TiMoS3 (P21/m), -2.25% biaxial strain in the (001) plane, other dimensions held by GFN1-xTB (tight binding) (remark: doubtful: it relaxed to a cell whose proportions differ from the given one's by over 8%) => density of states within about 0.2 eV of the Fermi level 2.025 states/eV per atom, energy relative to the unstrained cell 6.899 meV/atom, mean in-plane stress, positive in tension -3.029 GPa
Zr2PtAg (P4/mmm) by RPBE => density of states within about 0.2 eV of the Fermi level 1.073 states/eV per atom, mean Fermi velocity 3.534 10⁵ m/s
PtNiSTe (R3m) by DFT (LDA) => density of states within about 0.2 eV of the Fermi level 0.681 states/eV per atom, mean Fermi velocity 4.612 10⁵ m/s
NbZrO4 (P4/mmm), +1.2% uniaxial strain along [110] by DFT (LDA) => density of states within about 0.2 eV of the Fermi level 0.710 states/eV per atom